* titanium silicon carbide [P6₃/mmc], Mn diffusing interstitially: PBEsol on r2SCAN geometries μ(Mn) at the transition state 2.36 Bohr magnetons
* ruthenium [P6₃/mmc], solute element Mn at the (0001)-oriented free surface, unreconstructed vicinal (011̄9) surface with alternating A and B steps, mean terrace width 10.5 Å, Mn substituting for an edge Ru atom of the close-packed B step (triangular microfacet), one Mn per 8.1 Å of step length: RPBE on rescaled PBEsol geometries Mn site moment, m(Mn) 3.5 Bohr magnetons
* tungsten [Pm3̄n], Mn diffusion by exchange with a vacancy, on the W sublattice, in a pair with one W vacancy: RPBE on r2SCAN geometries magnetic moment of the manganese atom in the minimum-energy configuration 1.51 Bohr magnetons
* Rh [Fm-3m], solute Mn on the (111) surface, unreconstructed, with the B step (close-packed, with a triangular microfacet), on the vicinal (332) surface with terraces 12.3 Å wide, one Mn per 8.0 Å of step, with Mn attached to the step as an adatom: LDA on rescaled PBEsol geometries Mn site moment, m(Mn) 3.6 Bohr magnetons
* titanium [P6₃/mmc], manganese on the titanium sublattice at the γus configuration for (101̄0) slip by 1/3[1̄21̄0]: DFT-r2SCAN (remark: this method probably overstates the magnetism) magnetic moment of the manganese atom on the lattice site closest to the fault 3.62 Bohr magnetons, magnetic moment of Mn far from the fault 3.60 Bohr magnetons
* zirconium [P6₃/mmc], point defect Mnᵢ: DFT-r2SCAN Mn site moment, m(Mn) 0 Bohr magnetons, relaxation volume ΔV_rel 12.8 Å³, d_min(Mn-Zr) 2.46 Å